DFT results

* a-Si$_{3}$N$_{4}$ surface model with NH$_{2}$ and NH terminations (areal densities of 4.3 and 4.3 nm⁻², respectively), band of the Si-N stretch of NH bonded to Hf and Si (mixed with the bend of NH bonded to Hf and Si; one mode per cell) at the reacting site after the step N-H* + HfCl4 → N-HfCl3* + HCl, simulation cell of 1.2 nm²: rev-vdW-DF2 (remark: not checked against measurements; one small patch, and a learned potential made the glass; the product may have lower forms) out-of-plane IR intensity per cell 40 km/mol
* SiO$_{2}$(101) (α-cristobalite, 4.9 single silanols/nm²), band of the umbrella of CH3 bonded to O (3 modes per cell) at the reacting site after the step Hf-O-H* + Ti(OMe)4 → Hf-O-Ti(OMe)3* + MeOH (earlier: HfCl4 binds at O-H and loses Cl as HCl, then H2O replaces the grafted group's Cl with OH, releasing HCl (three times)), simulation cell of 1.6 nm²: GGA-PBEsol (remark: not checked against measurements; the product may have lower forms) out-of-plane IR intensity per cell 1.7 km/mol
* Si(100)-(2×1) with coadsorbed NH$_{2}$ and H (one pair per dimer, all NH$_{2}$ along one edge of the dimer row), band of the C-H stretch of CH2 bonded to C and N (the higher in wavenumber of 2 such; 3 modes per cell) at the reacting site after the step N-H* + Hf(NEtMe)4 → N-Hf(NEtMe)3* + HNEtMe, simulation cell of 1.2 nm²: r²SCAN+rVV10 (remark: not checked against measurements; the product may have lower forms) out-of-plane IR intensity per cell 12 km/mol
* hydroxylated ($\bar{1}$11) face of monoclinic-phase HfO$_{2}$ with singly coordinated OH at 2.3 nm⁻² and bridging OH at 2.3 nm⁻², band of the bend of OH bonded to Hf (one mode per cell) at the reacting site before the step O-H* + ZrCl4 → O-ZrCl3* + HCl, simulation cell of 1.3 nm²: r²SCAN+rVV10 (remark: not checked against measurements) out-of-plane IR intensity per cell 28 km/mol
* amorphous InGaZnO4 with 6.9 OH per nm², band of the O-H stretch of hydrogen-bonded OH bonded to Ga and In (one mode per cell) at the reacting site before the step O-H* + O-SiMe2(NMe2)* → (O)2SiMe2* + HNMe2 (earlier: SiMe2(NMe2)2 binds at O-H and loses NMe2 as HNMe2), 1.2 nm² cell: rev-vdW-DF2 (remark: not checked against measurements; one small patch, and a learned potential made the glass) out-of-plane IR intensity per cell 780 km/mol
* bare Ru(0001) surface, band of the C-H stretch of CH3 bonded to N (the highest in wavenumber of 3 such; 2 modes per cell) at the reacting site after the step SiMe3* → SiMe2* + Me* (earlier: SiMe3(NMe2) dissociates at its bond to NMe2), simulation cell of 1.0 nm²: GGA-PBEsol (remark: not checked against measurements; the product may have lower forms) out-of-plane IR intensity per cell 39 km/mol
* hydroxylated α-Al$_{2}$O$_{3}$(0001) surface with 15.3 bridging OH groups per nm², band of the O-H stretch of OH bonded to Hf (3 modes per cell) at the reacting site before the step O-H* + O-Hf(OH)3* → (O)2Hf(OH)2* + H2O (earlier: HfCl4 binds at O-H and loses Cl as HCl, then H2O replaces the grafted group's Cl with OH, releasing HCl (three times)), simulation cell of 1.4 nm²: rev-vdW-DF2 (remark: not checked against measurements) out-of-plane IR intensity per cell 52 km/mol